Computed values

HSE06 on r2SCAN geometries gives a Ga atom (bonded to 4 O; 3.93 Å from the defect) at an O vacancy (charge +2; the missing O was bonded to 3 In; nearest metals In at 2.3 Å, In at 2.5 Å, In at 2.7 Å, Ga at 3.3 Å and Ga at 3.9 Å) in amorphous In-Ga-Zn oxide (In:Ga:Zn = 1:2:1) (remark: such values missed their lab check; a learned potential made the glass; the sign means little, as η is near 1) a nuclear quadrupole coupling constant C_Q of ⁷¹Ga of 15.4 MHz.
r2SCAN meta-GGA gives a Ga atom (bonded to 4 O at 1.84 to 1.87 Å) in low-density amorphous InGaZnO$_{4}$ (5.53 g/cm³) (melt-quench model no. 8, without defects) (remark: such values missed their lab check; a learned potential made the glass) a nuclear quadrupole coupling constant C_Q of ⁷¹Ga of 11.5 MHz and an electric field gradient asymmetry parameter of 0.59.
r2SCAN meta-GGA gives a Ga atom (bonded to 4 O; 2.24 Å from the defect) at interstitial H (charge -1; as H on metal; nearest metals Zn at 1.6 Å, Ga at 2.2 Å, Ga at 2.4 Å, Ga at 2.9 Å and Ga at 3.0 Å) in amorphous Ga-Zn oxide (Ga:Zn = 1:1) (remark: such values missed their lab check; a learned potential made the glass; usually not the lowest form at this charge; the sign means little, as η is near 1) a nuclear quadrupole coupling constant C_Q of ⁷¹Ga of -22.6 MHz and an electric field gradient asymmetry parameter of 0.97.
HSE06 on r2SCAN geometries predicts that a Ga atom (bonded to 4 O; 3.43 Å from the defect) at an O vacancy (charge 0; the missing O was bonded to 1 Ga and 2 Zn; nearest metals Ga at 1.6 Å, Zn at 1.7 Å, Zn at 1.8 Å, In at 3.0 Å and Ga at 3.4 Å) in amorphous In-Ga-Zn-O (In:Ga:Zn = 5:1:3) (remark: such values missed their lab check; a learned potential made the glass) has a nuclear quadrupole coupling constant C_Q of ⁷¹Ga of -10.9 MHz.
LAK on r2SCAN geometries gives a Ga atom (bonded to 5 O at 1.84 to 2.24 Å) in amorphous In-Ga-Zn-O (In:Ga:Zn = 2:2:1) (melt-quench model no. 1, without defects) (remark: such values missed their lab check; a learned potential made the glass) a nuclear quadrupole coupling constant C_Q of ⁷¹Ga of -18.3 MHz.
LAK on r2SCAN geometries predicts that a Ga atom (bonded to 4 O; to 6 O without the defect; 2.00 Å from the defect) at an O vacancy (charge +2; the missing O was bonded to 2 In and 2 Ga; nearest metals Ga at 2.0 Å, In at 2.4 Å, In at 3.0 Å, Ga at 3.1 Å and In at 3.3 Å) in amorphous In-Ga oxide (In:Ga = 1:5) (remark: such values missed their lab check; a learned potential made the glass; includes a lasting rearrangement of the glass) has a nuclear quadrupole coupling constant C_Q of ⁷¹Ga of -38.6 MHz.
LAK on r2SCAN geometries predicts that a Ga atom (bonded to 4 O; 2.81 Å from the defect) at an O vacancy (charge +2; the missing O was bonded to 1 In and 2 Ga; nearest metals Ga at 2.3 Å, Ga at 2.3 Å, Ga at 2.6 Å, Ga at 2.8 Å and In at 3.1 Å) in amorphous In-Ga-O with In:Ga = 1:1 (remark: such values missed their lab check; a learned potential made the glass; the sign means little, as η is near 1) has a nuclear quadrupole coupling constant C_Q of ⁷¹Ga of -10.5 MHz.
r2SCAN meta-GGA predicts that a Ga atom (bonded to 5 O; to 4 O without the defect; 2.97 Å from the defect) at interstitial H (charge -1; as a hydroxyl; nearest metals Ga at 2.5 Å, Ga at 2.5 Å, Ga at 2.8 Å, Ga at 3.0 Å and Ga at 3.0 Å) in amorphous-phase Ga$_{2}$O$_{3}$ (remark: such values missed their lab check; a learned potential made the glass; metals trap two of the electrons, and in HSE06 such forms are almost never as stable as charge +1; includes a lasting rearrangement of the glass; the sign means little, as η is near 1) has a nuclear quadrupole coupling constant C_Q of ⁷¹Ga of -18.0 MHz and an electric field gradient asymmetry parameter of 0.97.
r2SCAN meta-GGA gives a Ga atom (bonded to 4 O at 1.83 to 1.86 Å) in amorphous In-Ga-Zn-O (In:Ga:Zn = 1:3:2) (melt-quench model no. 5, without defects) (remark: such values missed their lab check; a learned potential made the glass) a nuclear quadrupole coupling constant C_Q of ⁷¹Ga of -10.7 MHz and an electric field gradient asymmetry parameter of 0.39.
r2SCAN meta-GGA predicts that a Ga atom (bonded to 4 O at 1.80 to 1.90 Å) in amorphous Ga-Zn oxide (Ga:Zn = 2:1) (defect-free, quenched sample 2) (remark: such values missed their lab check; a learned potential made the glass) has a nuclear quadrupole coupling constant C_Q of ⁷¹Ga of -16.0 MHz and an electric field gradient asymmetry parameter of 0.65.
r2SCAN meta-GGA predicts that a Ga atom (bonded to 4 O; 2.60 Å from the defect) at interstitial H (charge -1; as a hydroxyl; nearest metals Ga at 2.3 Å, Zn at 2.5 Å, Ga at 2.6 Å, In at 2.8 Å and In at 2.8 Å) in amorphous In-Ga-Zn-O (In:Ga:Zn = 3:2:1) (remark: such values missed their lab check; a learned potential made the glass; metals trap two of the electrons, and in HSE06 such forms are almost never as stable as charge +1; includes a lasting rearrangement of the glass) has a nuclear quadrupole coupling constant C_Q of ⁷¹Ga of -20.3 MHz and an electric field gradient asymmetry parameter of 0.56.
LAK on r2SCAN geometries predicts that a Ga atom (bonded to 4 O at 1.79 to 1.89 Å) in amorphous In-Ga-Zn-O (In:Ga:Zn = 1:4:1) (melt-quench model no. 1, without defects) (remark: such values missed their lab check; a learned potential made the glass) has a nuclear quadrupole coupling constant C_Q of ⁷¹Ga of 16.4 MHz.